Heusler HfNi2Al (#225), point defect Zr_Hf, 1 of 8 replaced
functional: MS0
remark: doubtful: it includes the strain energy of another functional's geometry
substitutional energy: 0.13 eV

orthorhombic KScRu2O6 (potassium scandium ruthenium oxide) (#44), point defect Bi_Ru, 1 of 6 replaced
functional: r2SCAN meta-GGA
substitutional energy: 0.59 eV

monoclinic GeSiN2O (#7), point defect S_N (site 1 of 4), 1 of 16 replaced
functional: HSE06 hybrid DFT
remark: doubtful: two programs disagree under PBEsol
substitutional energy: 3.97 eV

monoclinic CaGa4O7 (calcium gallium oxide) (#15), point defect Be_Ga (site 2 of 2), 1 of 8 replaced
functional: DFT (PBEsol)
substitutional energy: 1.00 eV

hexagonal RbSnBi intermetallic (#186), point defect Al_Sn, 1 of 8 replaced
functional: DFT (PBEsol)
substitutional energy: 0.87 eV

orthorhombic CdHgZnS3 (cadmium mercury zinc sulfide) (#25), point defect In_Zn (site 2 of 2), 1 of 4 replaced
functional: HSE06 hybrid DFT
remark: doubtful: it includes the strain energy of another functional's geometry
substitutional energy: 1.35 eV

Pb4SeTe3 (Pmmm), Ga substituting for Pb (site 2 of 3), 1 in 16
functional: optB88-vdW
remark: doubtful
substitutional energy: 0.81 eV

monoclinic RbCrCl3 (rubidium chromium chloride) (#15), point defect Bi_Cr (site 2 of 2), 1 of 8 replaced
functional: HSE06 hybrid DFT
remark: not the ground state
substitutional energy: 2.68 eV